Within r²SCAN, a regular Ge-Ge bond with an added N atom near the GeO2/Ge(001) interface (distance from interface 1 into the Ge: 1.1 Å) (remark: one site in one model; a metastable level in HSE06; a nearby site is lower; a lower state of another sort isn't counted; the same calculation in HSE06 missed its lab check) is found to have an E_t − E_v (0/-1), Ge of 0.17 eV.